Calculations on barium lead gold arsenide (BaPbAu2As2) in P-3m1 with AM05 yield an average volume per atom of 25.1 Å^3/atom.
Calculations on ordered Sn0.5Ge1.5Pb3 in Imm2 with DFT (r2SCAN) yield an average volume per atom of 35.1 Å^3/atom.